Compound	Symmetry	System	Method	Remark	Principal ²⁹Si hyperfine value (smallest in size) [MHz]	Principal ²⁹Si hyperfine value (middle in size) [MHz]	Principal ²⁹Si hyperfine value (largest in size) [MHz]
3C-CSi	-	N interstitial defect (N_i), 3C polytype, charge +2, spin 1/2, about C2v symmetry, nucleus: Si with 4 C at 1.86 to 1.89 Å, 5.3 Å from the atom with the most spin, mean of 4 alike	HSE06 hybrid DFT	the isotropic part lacks core polarization	-4.59	-4.73	-7.69
diamond cubic Si	Fd-3m	Y interstitial defect (Y_i), charge +2, spin 1/2, about C3v symmetry, nucleus: Si with 4 Si at 2.31 to 2.54 Å and 1 Y at 2.55 Å, 2.55 Å from the atom with the most spin	HSE06 hybrid DFT	the isotropic part lacks core polarization	-98.4	-98.4	-111
quartz (O2Si)	P3221	vacancy-F pair (V_Si–F_O), charge -2, spin 1/2, about C1 symmetry, nucleus: Si with 4 O at 1.61 to 1.62 Å, 4.23 Å from the atom with the most spin	HSE06 hybrid DFT	HSE06, which gave the structure, may spread the hole too far; the isotropic part lacks core polarization	-3.23	-3.28	-4.83
β-Si3N4	P63/m	C on Si's site, charge +1, spin 1/2, about Cs symmetry, nucleus: Si with 4 N at 1.73 Å, 1.73 Å from the atom with the most spin	HSE06 hybrid DFT	the isotropic part lacks core polarization	31.1	31.8	33.0